When substitutional Nb on the Si site at the C core of the basal 30° Shockley partial dislocation in SiC (P6₃mc) (4H polytype, Burgers vector 1/3⟨1-100⟩, line along ⟨11-20⟩, glide plane (0001), core structure: glide set, with its core atoms paired along the line, one defect per 12.3 Å of line) is calculated with DFT-r2SCAN (remark: not checked against measurements), the core-site defect level (+1/0) above bulk Ev is 0.98 eV, the core-site defect level (0/-1) above bulk Ev is 1.01 eV, the (+1/0) transition level above the bulk valence band maximum for the defect in bulk material is 1.78 eV and the (0/-1) transition level above the bulk valence band maximum for the defect in bulk material is 2.43 eV.